First-principles data

formula	space group	theory	remark	net spin moment [μ_B/atom]
In3Lu2P5	P2/m	r2SCAN+rVV10	-	0.00
MnO4Ti	I41md	SCAN	-	0.00
Cr2MoO7	Cm	DFT-r2SCAN	the magnetic order is undecided	0.00
AuTaO4	Pbcm	DFT-r2SCAN	-	0.00
magnesium orthosilicate (Mg2SiO4)	Fddd	DFT-r2SCAN	-	0.00
B3Co3MnNi3	P63mc	DFT-r2SCAN	-	0.80
GeO5W	Pmc21	DFT-r2SCAN	-	0.00
Mn23Ti6	Fm-3m	DFT-r2SCAN	-	0.92